Within r2SCAN+rVV10, harmonic, tetradymite-type Sb2Te2Se (space group R-3m) (element: Sb) is found to have a one-dimensional root-mean-square displacement of antimony at 298 K from r2SCAN of 0.123 Å.